Calculations on Pb3ZnSnTe5 in R3m with PET-OMAD-S (machine-learned potential) yield a volume of 30.6 Å³ per atom.

Calculations on CdSnSeTe in No. 99 with DFT-HSE06 yield a computed band gap of 0.00 eV.

With DFT-r2SCAN, we obtain for Hg2MgS3 in No. 71 a volume of 20.2 Å³ per atom.

With r2SCAN+rVV10, we obtain for PbSnSeTe in No. 31 a volume of 30.8 Å³ per atom.

With DFT-HSE06, we obtain for Zn2HgSe2Te in Cm (+2.25% shear strain between [100] and [010]) a computed band gap of 0.27 eV.

With CHGNet 0.3.0 (machine-learned potential), we obtain for Cr3Si-type PtV3 (+1.5% uniaxial strain along [110]) an energy relative to the unstrained cell of 0.064 meV/atom and a uniaxial stress, positive in tension of 0.012 GPa.

With DFT-r2SCAN, we obtain for Al4Au5PtCa2 in No. 65 a density of 9.915 g/cm³, a mean distance to the nearest neighbour of 2.711 Å, a lattice constant a of 5.779 Å, a lattice constant b of 9.649 Å, a lattice constant c of 8.219 Å and a mean distance from Pt to its 8 nearest neighbours of 2.683 Å.

Calculations on SnZrTe in No. 129 with MS0 yield a density of states within about 0.2 eV of the Fermi level of 0.242 states/eV per atom.